Calculated properties

According to DFT-r2SCAN, SrMg2Zn2 (I4/mmm) has a ρ0 × λ (∥ c) of 10.81 10⁻¹⁶ Ω m². According to DFT-r2SCAN, TiMoCu (P4/nmm) has a ρ0 × λ (∥ c) of 16.00 10⁻¹⁶ Ω m². At the DFT-r2SCAN level, SrAu2CuSn (I-4m2) shows a ρ0 × λ (∥ c) of 23.77 10⁻¹⁶ Ω m². At the DFT-PBEsol level, Mg5Co (P4/mmm) shows a ρ0 × λ (∥ c) of 11.22 10⁻¹⁶ Ω m². At the DFT-r2SCAN level, SrCa2LaIr (P4/mmm) shows a ρ0 × λ (∥ c) of 20.87 10⁻¹⁶ Ω m². At the DFT-r2SCAN level, ScAg2Zn3 (P6/mmm) shows a ρ0 × λ (∥ c) of 10.31 10⁻¹⁶ Ω m². According to DFT-r2SCAN, La3Zn2Si (P4/mmm) has a ρ0 × λ (∥ c) of 30.81 10⁻¹⁶ Ω m². According to DFT-r2SCAN, GaAg3 (P-6m2) has a ρ0 × λ (∥ c) of 12.21 10⁻¹⁶ Ω m².